Simulation summary

TaPt₂Al₃ in P4/mmm; r²SCAN; density of states within about 0.2 eV of the Fermi level: 0.366 states/eV per atom
Zn₄SnGeO₈ in C2/m; PBEsol; onset of strong absorption (10 per μm): 3.311 eV; reflectance at 589 nm: 15.99 %; refractive index at 589 nm: 2.326; extinction coefficient at 589 nm: 0.112; refractive index at 193 nm: 2.333; extinction coefficient at 193 nm: 0.719
CrSi in P213, -1.5% biaxial strain in the (110) plane; vdW-DF (remark: doubtful: the average over energy may be far from the value at the Fermi level itself, and can even change the other way); density of states within about 0.2 eV of the Fermi level: 1.023 states/eV per atom
CaTiN₂ in I4̄2d; PBEsol+DMFT; largest lasting moment of a d shell in the paramagnet: 0.034 μB; largest instantaneous moment of a d shell: 1.379 μB
Cs₂NiBrCl₅ in I4mm, (001) plane strained biaxially by +1.2%; r²SCAN; energy relative to the unstrained cell: 0.288 meV/atom; mean in-plane stress, positive in tension: 0.224 GPa
CdHgZn₆Te₈ in Cm, uniaxial [010] strain of -3%; r²SCAN; lattice constant a: 30.16 Å; lattice constant b: 4.255 Å; lattice constant c: 7.678 Å; density: 6.015 g/cm³; mean distance to the nearest neighbour: 2.664 Å; shortest distance from Cd to its first shell of neighbours: 2.772 Å
CoPt₂Ni₈ in C2/m, (010) plane strained biaxially by -0.5%; r²SCAN; density of states within about 0.4 eV of the Fermi level: 1.063 states/eV per atom; spin polarisation near the Fermi level: -70.05 %; largest spin moment on one atom: 2.043 μB
LaAlF₆ in Fm3̄m, uniaxial [110] strain of -1%; HSE06; calculated smallest direct gap: 9.275 eV; energy relative to the unstrained cell: 0.274 meV/atom; uniaxial stress, positive in tension: -0.490 GPa
Cs₂Cu₂Cd₂Se₃S in Cm, uniaxial [100] strain of +1.5%; SevenNet-l3i5 (machine-learned potential); energy relative to the unstrained cell: 0.418 meV/atom; uniaxial stress, positive in tension: 0.289 GPa
scrutinyite (plumbic oxide), uniaxial [100] strain of -1.6%; HSE12; calculated band gap: 0.46 eV; vs measured: unstrained PbO2 (β, P42/mnm): optical gap 1.7 eV
Sr₃Ag₂Zn₂Sb₄ in P3̄m1, [11̄00]–[0001] shear strain: +2.25%; HSE06; density of states within about 0.4 eV of the Fermi level: 0.036 states/eV per atom
Y₃AuIn₅ in P6̄2m; PBEsol; density: 8.046 g/cm³; mean distance to the nearest neighbour: 2.921 Å; lattice constant a: 7.481 Å; lattice constant c: 4.419 Å; mean distance from the Au site to its 9 nearest neighbours: 2.922 Å